Calculations on NaBa2SrTi2Ta2O12 (P-4m2) (element: Ta) with r²SCAN, with a core hole yield a mean Ta 4f7/2 core-level binding energy from core-hole calculations of 24.84 eV and a range of Ta 4f7/2 core-level binding energies across sites of 0.00 eV.